baddeleyite-type hafnium oxide, Se at the O position (Se_O), charge -1, spin 1/2, on the O site with 3 Hf at a mean 2.08 Å, about C1 symmetry, nucleus: Hf with 7 O at 2.04 to 2.26 Å, 6.71 Å from the atom with the most spin; HSE06 (remark: hardly checked against measurements for such a metal; the orbital term is left out, and may be large; the isotropic part lacks core polarization); smallest-magnitude principal value of the ¹⁷⁷Hf hyperfine tensor: 6.92 MHz; ¹⁷⁷Hf principal hyperfine coupling constant (middle by magnitude): 6.98 MHz; principal component of A(¹⁷⁷Hf) with the largest absolute value: 7.18 MHz